Computed values

1. Li₃PSeS₃ (Amm2, no. 38): HSE06 (remark: doubtful: it includes the strain energy of another functional's geometry) energy relative to the Cm order 2.182 meV/atom